Simulation summary

InCa4O5 (space group I4/m) | PBEsol | compression modulus: 115 GPa